* WTaS₂Se₂ (space group P-6m2): LDA atomic volume 19 Å³ per atom
* PbSiP₂ (space group R3m), +0.8% (0001) biaxial strain: optB88-vdW atomic volume 28 Å³ per atom